First-principles data

With GLLB-SC, we obtain for ZrMo2S8 (P-3m1) an electron effective mass of 0.73 electron masses.